Computed values

Within DFT-r2SCAN, an N dangling bond (backed by two Si) near the interface of SiO2 on Si3N4 (model 2) (2.9 Å into the a-Si3N4 from interface 2) (remark: one site in one model; the glass itself may hold the carrier; the same calculation in HSE06 missed its lab check) is found to have a defect level (0/-1) above E_V of a-Si3N4 of 0.47 eV.